Calculated properties

- Sc2O in P42/mnm: r²SCAN formation energy -2.08 eV per atom
- TiZnGe in I4/mmm: r²SCAN formation energy -0.41 eV per atom
- La2ThO3Te2 in P4/nmm: r²SCAN formation energy -3.15 eV per atom
- CuSi2O5 in Pnma: r²SCAN+U+rVV10 formation energy -2.46 eV per atom
- Hf7Te8 in P4mm: r²SCAN+D4 formation energy -0.80 eV per atom
- Ta3Se7 in Pmmn, no spin: r²SCAN+rVV10 formation energy -0.82 eV per atom
- PdGa15RhSn7O40 in P1: r²SCANh formation energy -1.81 eV per atom
- Hf2TaW3 in R-3m: r²SCAN formation energy -0.14 eV per atom
- Al2Te3 in Cc: HSE formation energy -0.57 eV per atom [experiment: Al2Te3 (phase not stated): formation enthalpy = -78 kcal/mol (298 K, combustion microbomb calorimetry)]
- KSn2Sb2 in R-3m: r²SCAN formation energy -0.26 eV per atom
- CeHf3O8 in P1: r²SCAN formation energy -3.72 eV per atom
- NaGeB3O7 in Pna21: r²SCAN formation energy -2.35 eV per atom
- PbBiCuO2Te in P4/nmm: r²SCAN+rVV10 formation energy -0.85 eV per atom
- CoFe4Te4 in I4: r²SCAN formation energy -0.08 eV per atom
- Zr2Ir3AlGe in R3m: GGA-PBEsol formation energy -0.86 eV per atom
- MoSeI in F-43m: r²SCAN+rVV10 formation energy -0.60 eV per atom